Simulation summary

formula, system, functional, remark, "shortest interfacial F-Ge bond, adsorbate F to substrate Ge [Å]", shortest H···F hydrogen-bond distance (surface S-H donor) [Å]
"atomic fluorine adsorbed on the Ge(100)-(2×1) surface with one SH and one H per dimer, all SH groups on the same side of the dimer row", coverage 0.78 per nm², r²SCAN+rVV10, a bond of the surface opens, 1.79, 2.07